Computed values

Q: What does RPBE give for Hf at the [1-100](11-21) STGB in hcp Ru (tilt axis [1-100], boundary plane (11-21)) (solute coverage of one atom per 0.84 nm²) (remark: the same calculation in r2SCAN missed its lab check)?
A: The minimum segregation energy over all sites, relative to a substitutional site in bulk Ru (negative if bound) is -0.46 eV.

Task: estimate the r²SCAN-D4//ωB97X-D3(BJ) result for the gas-phase protolysis WCl3I3 + HI → WCl2I4 + HCl (remark: the same calculation in ωB97M-V missed its lab check on transition metals' reaction enthalpies).
Answer: enthalpy change from reactants to products at 298 K 9.0 kJ mol⁻¹

Task: estimate the LAK with a full core hole on r²SCAN geometries result for an O atom (of a hydroxyl; neighbours Ga at 1.89 Å (which has 5 O), Zn at 1.95 Å (4 O); H at 0.968 Å; 0.97 Å from the defect) at interstitial H (charge +1; as a hydroxyl; nearest metals Zn at 2.4 Å, Ga at 2.4 Å, Ga at 2.6 Å, Zn at 2.6 Å and Ga at 2.8 Å) in Ga-Zn-O in the amorphous phase (Ga:Zn at. ratio 2:1) (spectral broadening 1 eV, measured ZnO peak used as the energy calibration standard) (remark: such values missed their lab check; a learned potential made the glass; includes a lasting rearrangement of the glass).
Answer: O K-edge absorption onset at a cross section of 0.25 Mb 534.07 eV, O K-edge XAS intensity-weighted average energy (IWAE, 528–548 eV) 539.56 eV, location of the 1st of 2 maxima in the O K-edge absorption cross-section 537.1 eV and O K-edge absorption peak energy (2nd of 2 peaks) 543.0 eV

Task: estimate the PBEsol ΔSCF on r²SCAN+rVV10 geometries result for a Si atom (bonded to H and Cl, and to 3 Mo of the surface) of intact adsorbed SiH3Cl on bare Mo(110) (coverage 0.89 per nm²) (remark: its lab check passed, but had no case like this; at best metastable, as a reacted form is lower).
Answer: Si 2p3/2 core-level binding energy (CLBE, Fermi-level reference, aligned to one measured peak) 100.71 eV

Task: estimate the ωB97M-V/SMD//B3LYP-D4 result for the second intermediate in the aqueous cleavage of the Ge-N bond of Ge(OH)3-NHGeH3 (a cluster model of germanium oxynitride) by H2O2 (keeping its O-O bond) (3 further explicit waters, etchant at 1 mol/L, associative path; at this point: adduct).
Answer: WBI(Ge–N_leaving) 0.49, IAO atomic charge at the Ge centre 1.64 e and IAO charge on the leaving N -0.85 e

Q: What does PBEsol give for Pt2Si (I4/mmm) (in tension along [001], other stresses relaxed) (remark: past the first instability in r2SCAN)?
A: The σ_true at 17.5% tensile strain is 23.4 GPa, the σ_true at 20% tensile strain is 25.8 GPa, the σ_true at 22.5% tensile strain is 28.0 GPa, the σ_true at 25% tensile strain is 30.0 GPa, the σ_true at 27.5% tensile strain is 31.5 GPa and the σ_true at 30% tensile strain is 32.5 GPa.

Task: estimate the r²SCAN+rVV10 result for the reaction Ga-O + HF → Ga-F + H-O of one molecule with one Ga-O bond in a-Ga2O3 (in the product state for one representative 2.01 Å Ga–O bond, attacked Ga initially coordinated by 6 O, leaving O by 3 Ga at 107° and 131° to that bond) (remark: a learned potential made the glass; other bonds change too; the molecule falls apart with no barrier; the attacked bond doesn't fully break).
Answer: Bader charge on the attacked Ga atom 2.01 e, q_Bader(leaving O) -1.29 e, Bader charge q of the F from the incoming molecule -0.79 e and q_Bader(transferred H) 0.64 e

Task: estimate the HSE06 ΔSCF on r²SCAN geometries result for an In atom (with a share of the trapped electrons; neighbours O at 2.16, 2.20, 2.28 and 2.30 Å; nearest metal Zn at 2.80 Å; 1.94 Å from the defect) at an O vacancy (charge 0; the missing O was bonded to 2 In and 2 Zn; nearest metals Zn at 1.5 Å, In at 1.9 Å, In at 2.0 Å, Zn at 2.9 Å and Zn at 3.5 Å) in amorphous 5:1:3 indium-gallium-zinc oxide (remark: not checked against measurements; a learned potential made the glass; the structure isn't a minimum in HSE06).
Answer: In 3d core-level binding energy shift relative to the In average in the defect-free film -0.18 eV